DFT results

compound, space group, case, functional, result
ZrSSe, P21/m, "+1.5% biaxial strain in the (100) plane, other dimensions held", rVV10, energy relative to the unstrained structure 4.767 meV per atom; average in-plane stress (tensile positive) 1.996 GPa
YTaAl4, "F-43m, cubic", -, DFT (PBEsol), heat of formation -0.31 eV/atom